DFT results

InGaZnO4 with an amorphous structure, Ga atom (bonded to 4 O; 3.67 Å from the defect) at interstitial H (charge +1; as a hydroxyl; nearest metals In at 2.5 Å, Zn at 2.5 Å, Zn at 2.5 Å, Ga at 2.8 Å and Zn at 3.1 Å) | LAK on r2SCAN geometries (remark: such values missed their lab check; a learned potential made the glass) | C_Q(⁷¹Ga) 26.4 MHz
amorphous gallium zinc oxide with an atomic Ga:Zn ratio of 2:1, Ga atom (bonded to 5 O; 2.52 Å from the defect) at an O vacancy (charge +2; the missing O was bonded to 2 Ga and 1 Zn; nearest metals Zn at 2.4 Å, Ga at 2.5 Å, Ga at 2.8 Å, Ga at 2.9 Å and Zn at 3.3 Å) | r²SCAN (remark: such values missed their lab check; a learned potential made the glass) | C_Q(⁷¹Ga) 24.5 MHz | asymmetry parameter η of the electric field gradient tensor 0.52